DFT results

Compound & Symmetry & System & Method & Result & expt. \\
\hline
TiGeO4 & Cmmm & - & HSEsol & calculated widest gap near the Fermi level 2.836 eV; calculated gap between filled and empty levels 2.836 eV & - \\
GaBP2 & R3m & - & r2SCAN & calculated widest gap near the Fermi level 0.705 eV; calculated gap between filled and empty levels 0.705 eV & - \\
GeSiN2O & Cc & - & HSE06@PBE & calculated widest gap near the Fermi level 5.603 eV; calculated gap between filled and empty levels 5.603 eV & - \\
Sr2ZrTiO6 & I4/m & neutral zirconium-on-strontium antisite (ZrSr), 40-atom simulation cell & PBE0 & calculated widest gap near the Fermi level 3.252 eV; calculated gap between filled and empty levels 1.829 eV; net spin moment of the cell 2 μB; largest spin moment on one atom 0.651 μB & - \\
Hf3ZrO8 & I-42m & neutral O vacancy (next to 1 Hf and 1 Zr), 24-atom cell & HSE06@PBE & calculated widest gap near the Fermi level 3.519 eV; calculated gap between filled and empty levels 2.084 eV & - \\
AlGa3B2P6 & Pm & - & PBEsol+D3 & calculated widest gap near the Fermi level 0.761 eV; calculated gap between filled and empty levels 0.761 eV & - \\
Bi3V3N8 & Pm & Ge substituting for Bi (site 1 of 3), 1 in 6 & LDA & calculated widest gap near the Fermi level 0.401 eV; calculated gap between filled and empty levels 0.000 eV & - \\
Sn3N4 & P31c & neutral N vacancy (site 3 of 4), 28-atom cell & LDA & calculated widest gap near the Fermi level 0.829 eV; calculated gap between filled and empty levels 0.000 eV & undoped Sn3N4 (γ, spinel, Fd-3m): band gap = 1.6 eV (direct, approximate) \\